DFT results

hydroxylated (0001) surface of wurtzite ZnO with 5.6 bridging OH groups per nm², surface Zn atom (bonded to 3 O, and to N of the adsorbate; 1.2 Å below the adsorbate-free surface's top heavy atom) beside intact adsorbed NH3, areal coverage of 0.92 per square nanometer / r2SCAN+rVV10 (remark: the slab has an unscreened polarization field; a bond of the surface opens) / shortest bond length Zn-O: 1.97 Å / longest bond length Zn-O: 2.01 Å / bond length Zn-N (to the adsorbate): 2.03 Å